compound; symmetry; case; method; remark; result
beta-Ga2O3; -; Ga vacancy defect paired with an In-for-Ga substitution (v_Ga–In_Ga), charge -2, spin 1/2, on the Ga site with 4 O at a mean 1.84 Å and the Ga site with 6 O at a mean 2.00 Å, about Cs symmetry, nucleus: In with 6 O at 2.08 to 2.23 Å, part of the defect, 6.8 Å from the atom with the most spin; HSE06 hybrid DFT; the isotropic part lacks core polarization; "isotropic part of the ¹¹⁵In hyperfine interaction -0.33 MHz; ¹¹⁵In dipolar hyperfine coupling T (A∥ = A_iso + 2T) 0.04 MHz"
CdTe; -; F at an interstitial site (F_i); HSE06 hybrid DFT; "a lower state may be missing; this method missed its lab check"; "maximum stable charge state, q_max 1 e; lowest stable defect charge state -1 e"
hydroxylated monoclinic HfO2(-111) slab carrying 2.3 bridging and 2.3 terminal OH groups per square nanometer; -; "band of the Hf-O stretch of OH bonded to two Hf (mixed with the antisymmetric Hf-O stretch of O bonded to three Hf and Mo; one mode per cell) at the reacting site after the step O-H* + MoF6 → O-MoF5* + HF, lateral cell size 1.3 nm²"; DFT (PBEsol); "not checked against measurements; other bonds also changed, which the equation doesn't show; the product may have lower forms; less sure, as it couples to atoms that were held"; IR intensity per cell with the field normal to the surface 0.2 km/mol
monoclinic ZrO2; P21/c; Nb on Zr's site next to interstitial O, charge -2, spin 1/2, about C1 symmetry, nucleus: Zr with 8 O at 2.08 to 2.52 Å, 3.39 Å from the atom with the most spin; HSE06 hybrid DFT; "hardly checked against measurements for such a metal; the isotropic part is numerically unsure by about 3 MHz; the isotropic part lacks core polarization"; isotropic hyperfine parameter a for zirconium-91 -12.2 MHz